DFT results

compound	symmetry	case	functional	result	measured
trigonal Pt2Ga3 (0001) surface	P-3m1	15.6 Å film	WC	DOS within ~0.2 eV of E_F 0.208 states/eV per atom	-
RhNiAs	P4/nmm	-	DFT (LDA)	DOS within ~0.2 eV of E_F 0.168 states/eV per atom	-
BiTaS2Se2	Cm	-	rSCAN	DOS within ~0.2 eV of E_F 0.211 states/eV per atom	-
NaPb	P4/mmm	-	DFT-PBEsol	DOS within ~0.2 eV of E_F 0.443 states/eV per atom; Fermi-surface average of v_F 10.67 10⁵ m/s	-
cubic VPt3	Pm-3m	-	LDA (VWN)	DOS within ~0.2 eV of E_F 1.152 states/eV per atom; Fermi-surface average of v_F 2.537 10⁵ m/s; spin polarization near the Fermi level 73.97 %; highest spin moment of any atom 1.294 μB	VPt3 (phase not stated): ordered moment 1 μB (for V, 1.7 K, atomically ordered)
Mn3Sn	P63/mmc	(0001) surface, 4.2 Å film	DFT-PBE	DOS within ~0.2 eV of E_F 1.194 states/eV per atom; spin polarization near the Fermi level 1.28 %; highest spin moment of any atom 3.241 μB	-
orthorhombic TaWMo2	Cmm2	-	DFT-PBEsol	DOS within ~0.2 eV of E_F 0.435 states/eV per atom; Fermi-surface average of v_F 6.986 10⁵ m/s	-
Ta	-	(110) film, about 14 Å thick, with Ti for the outermost Ta	DFT-PBE	DOS within ~0.2 eV of E_F 1.528 states/eV per atom; spin polarization near the Fermi level 4.45 %; highest spin moment of any atom 0.621 μB	-
C16 Al2Cu (101) surface	-	7.5 Å film	DFT (LDA)	DOS within ~0.2 eV of E_F 0.363 states/eV per atom	-
δ1-MoN	-	-	DFT-PBEsol	DOS within ~0.2 eV of E_F 0.552 states/eV per atom; Fermi-surface average of v_F 6.183 10⁵ m/s	-
Rh	-	(0001)-oriented film, about 11 Å thick	MS2	DOS within ~0.2 eV of E_F 1.617 states/eV per atom	-
Sr	-	(311)-oriented film, about 8 Å thick	DFT-PBE	DOS within ~0.2 eV of E_F 1.501 states/eV per atom	-